4H-SiC, cadmium replacing silicon (Cd_Si), on the hexagonal site of Si, net spin 2 μB at charge 0 and 1 μB at charge -1 by HSE => offset ΔQ of the potential energy curve minima for charge states 0 and -1 0.87 amu^½ Å, max. atomic displacement, 0/-1 0.05 angstrom
monoclinic ZrO2, zirconium vacancy (V_Zr), net spin 1 μB at charge -1 and 0 μB at charge -2, in a metastable form at charge -1 by r²SCAN (remark: one charge is never the lowest (negative U)) => offset ΔQ of the potential energy curve minima for charge states -1 and -2 3.57 amu^½ Å, max. atomic displacement, -1/-2 0.41 angstrom
2H-AlN, aluminum vacancy (V_Al), net spin 1 μB at charge -2 and 0 μB at charge -3, in a metastable form at charge -2 by DD-r²SCAN => offset ΔQ of the potential energy curve minima for charge states -2 and -3 1.32 amu^½ Å, max. atomic displacement, -2/-3 0.13 angstrom
alpha-GaN, germanium replacing nitrogen (Ge_N), net spin 0 μB at charge +5 and 1 μB at charge +4, in a metastable form at charge +5 by r²SCAN (remark: it has rearranged away from the named sites; the same atoms are lower as another defect; one charge is never the lowest (negative U); an unsure charge correction; one charge would lose its carrier to a band) => offset ΔQ of the potential energy curve minima for charge states +5 and +4 2.33 amu^½ Å, max. atomic displacement, +5/+4 0.16 angstrom
β-Si3N4 (P63/m), rhodium replacing silicon (Rh_Si), net spin 0 μB at charge +1 and 1 μB at charge 0 by HISS => offset ΔQ of the potential energy curve minima for charge states +1 and 0 1.56 amu^½ Å, max. atomic displacement, +1/0 0.12 angstrom
α-Ge, vacancy–fluorine complex (V_Ge–F_i), net spin 1 μB at charge 0 and 2 μB at charge -1 by HSE (remark: the spin is unsure) => offset ΔQ of the potential energy curve minima for charge states 0 and -1 3.69 amu^½ Å, max. atomic displacement, 0/-1 0.17 angstrom
O-vacancy defect near the Hf0.5Zr0.5O2(100) (orthorhombic)/SiO2 (amorphous) interface, 4.5 Å into the orthorhombic Hf0.5Zr0.5O2 from interface 2, at a site bonded to 1 Hf + 2 Zr by HSE (remark: one site in one model; this method missed its lab check) => total mass-weighted displacement, 0/-2 5.5 amu^½ Å
α-quartz SiO2, arsenic replacing oxygen (As_O), net spin 1 μB at charge +2 and 0 μB at charge +1, in a metastable form at charge +2 by r²SCAN (remark: the spin is unsure; a lower state was found) => offset ΔQ of the potential energy curve minima for charge states +2 and +1 7.03 amu^½ Å, max. atomic displacement, +2/+1 0.54 angstrom
β-Ga2O3 (C2/m), lithium replacing gallium (Li_Ga), on the Ga site with 6 O neighbours at a mean 2.00 Å, net spin 1 μB at charge -1 and 0 μB at charge -2, in a metastable form at charge -1 by HSE => offset ΔQ of the potential energy curve minima for charge states -1 and -2 2.12 amu^½ Å, max. atomic displacement, -1/-2 0.22 angstrom
corundum (Al2O3), gold interstitial (Au_i), net spin 1 μB at charge 0 and 0 μB at charge -1 by r²SCAN (remark: one charge is never the lowest (negative U)) => offset ΔQ of the potential energy curve minima for charge states 0 and -1 5.07 amu^½ Å, max. atomic displacement, 0/-1 0.55 angstrom
an O vacancy near the interface of SiO2 on Si0.75Ge0.25(110) strained to Si, 5.5 Å into the amorphous SiO2 from interface 2, at a site bonded to 2 Si by HSE (remark: one site in one model; one charge is only metastable; not converged with the cell's size; this method missed its lab check; includes rebonding) => total mass-weighted displacement, +2/0 15.3 amu^½ Å
baddeleyite-type HfO2, scandium replacing hafnium (Sc_Hf), net spin 2 μB at charge +1 and 1 μB at charge 0 by HSE (remark: the same atoms are lower as another defect) => offset ΔQ of the potential energy curve minima for charge states +1 and 0 3.08 amu^½ Å, max. atomic displacement, +1/0 0.20 angstrom